amorphous SiO2 with 4.1 OH per nm², reaction O-[C3H9Si]* + Mo(NMe2)4 → O-Mo(NMe2)3* + [C3H9Si]NMe2 (Mo(NMe2)4 = tetrakis(dimethylamido)molybdenum) at a full inhibitor layer of (dimethylamino)trimethylsilane (bound by SiMe3(NMe2) + H* → SiC3H9* + C2H7N; 2.8 per nm²), 1.45 nm² cell, gas at 10 Pa by transition-state theory on ωB97M-V//r2SCAN+rVV10 (remark: not checked against measurements; its electronic state is in doubt; one patch of a glass that a learned potential made; the slab has a lower form; with estimated vibrations) -> common logarithm of the net per-site reaction rate in s⁻¹ at 150 °C, competition from other reactions ignored -29.0, common logarithm of the net per-site reaction rate in s⁻¹ at 250 °C, competition from other reactions ignored -24.4, common logarithm of the net per-site reaction rate in s⁻¹ at 350 °C, competition from other reactions ignored -21.3
a-Si3N4 surface bearing 4.3 NH2 groups and 4.3 NH groups per nm², reaction [C2H2N3]* + Ru(tmm)(CO)3 → [C2H2N3]Ru(tmm)(CO)2* + CO (Ru(tmm)(CO)3 = tricarbonyl(trimethylenemethane)ruthenium) at a full inhibitor layer of 1,2,4-triazole (bound by triazole + NH2* → C2H2N3* + NH3; 3.4 per nm²), at a gas pressure of 10 Pa, in a 1.16 nm² simulation cell by transition-state theory on r2SCAN+rVV10 (remark: not checked against measurements; from a constrained structure, not a true saddle; its edge-sharing tetrahedra may be unusually reactive; one patch of a glass that a learned potential made; the slab has a lower form; with estimated vibrations) -> common logarithm of the net per-site reaction rate in s⁻¹ at 150 °C, competition from other reactions ignored -17.4
bare W(110) surface, reaction Hf(OiPr)4 → Hf(OiPr)3* + OiPr* (Hf(OiPr)4 = tetraisopropoxohafnium) at a full inhibitor layer of butanethiol (bound by BuSH → C4H9* + S* + ½ H2; 2.7 per nm²), less one molecule per cell,, at a gas pressure of 10 Pa, in a 1.48 nm² simulation cell by transition-state theory on r2SCAN+rVV10 (remark: not checked against measurements; a higher saddle may lie on the way; an unconfirmed saddle; the inhibitors move aside, over an unknown barrier; the product can fall back, so it assumes a further step that takes 1 s; with estimated vibrations) -> common logarithm of the net per-site reaction rate in s⁻¹ at 150 °C, competition from other reactions ignored -9.5, common logarithm of the net per-site reaction rate in s⁻¹ at 250 °C, competition from other reactions ignored -7.7, common logarithm of the net per-site reaction rate in s⁻¹ at 350 °C, competition from other reactions ignored -7.4
amorphous Al2O3 with 7.2 OH per nm², reaction O-H* + MoO2Cl2 → O-MoO2Cl* + HCl at a full inhibitor layer of isopropanol (bound by iPrOH + OH* → C3H7O* + H2O; 3.6 per nm²), 1.11 nm² cell, gas at 10 Pa by transition-state theory on optB88-vdW//r2SCAN+rVV10 (remark: not checked against measurements; one patch of a glass that a learned potential made; the slab has a lower form; with estimated vibrations) -> common logarithm of the net per-site reaction rate in s⁻¹ at 250 °C, competition from other reactions ignored -1.1, common logarithm of the net per-site reaction rate in s⁻¹ at 400 °C, competition from other reactions ignored -1.2, common logarithm of the net per-site reaction rate in s⁻¹ at 550 °C, competition from other reactions ignored -1.2
amorphous HfO2 with 6.7 OH per nm², reaction O-H* + Ru(tmm)(CO)3 → O-Ru(CO)3(tmm·H)* (Ru(tmm)(CO)3 = tricarbonyl(trimethylenemethane)ruthenium) at a full inhibitor layer of butylphosphonic acid (bound by BuPO3H2 + OH* → PC4H10O3* + H2O; 3.3 per nm²), less one molecule per cell,, 1.19 nm² cell, gas at 10 Pa by transition-state theory on ωB97M-V//r2SCAN+rVV10 (remark: not checked against measurements; a product has no bond to the surface, and might desorb; from a constrained structure, not a true saddle; one patch of a glass that a learned potential made; the product can fall back, so it assumes a further step that takes 1 s; the true top may be higher; with estimated vibrations) -> common logarithm of the net per-site reaction rate in s⁻¹ at 150 °C, competition from other reactions ignored -8.8, common logarithm of the net per-site reaction rate in s⁻¹ at 250 °C, competition from other reactions ignored -9.8, common logarithm of the net per-site reaction rate in s⁻¹ at 350 °C, competition from other reactions ignored -10.6
bare Ru(0001) surface, reaction Ru(dmbd)(CO)3 → C9H9O3Ru* + H* (by C-H scission; Ru(dmbd)(CO)3 = tricarbonyl(2,3-dimethylbutadiene)ruthenium) at a full inhibitor layer of 3-hexyne (bound by hexyne → C6H9* + ½ H2; 3.2 per nm²), less one molecule per cell,, at a gas pressure of 10 Pa, in a 1.57 nm² simulation cell by transition-state theory on r2SCAN+rVV10 (remark: not checked against measurements; a product has no bond to the surface, and might desorb; assumes that the H is carried off; with estimated vibrations) -> common logarithm of the net per-site reaction rate in s⁻¹ at 150 °C, competition from other reactions ignored -11.5, common logarithm of the net per-site reaction rate in s⁻¹ at 250 °C, competition from other reactions ignored -9.9, common logarithm of the net per-site reaction rate in s⁻¹ at 350 °C, competition from other reactions ignored -8.7
bare Cu(111) surface, reaction CoCp2 → C10H9Co* + H* (by C-H scission; CoCp2 = bis(cyclopentadienyl)cobalt) at a full inhibitor layer of butanethiol (bound by BuSH → C4H9S* + ½ H2; 6.1 per nm²), less one molecule per cell,, at a gas pressure of 10 Pa, in a 1.48 nm² simulation cell by transition-state theory on r2SCAN+rVV10 (remark: not checked against measurements; assumes that the H is carried off; with estimated vibrations) -> common logarithm of the net per-site reaction rate in s⁻¹ at 150 °C, competition from other reactions ignored -19.3, common logarithm of the net per-site reaction rate in s⁻¹ at 250 °C, competition from other reactions ignored -15.8, common logarithm of the net per-site reaction rate in s⁻¹ at 350 °C, competition from other reactions ignored -13.5